The C_N⁰ defect (site 3 of 4) in Hf2Zr5C3N4 (space group Cm) (42-atom cell, from the pure elements) was studied in PET-MAD-S 1.6 (machine-learned potential), where its defect formation energy equals 1.35 eV.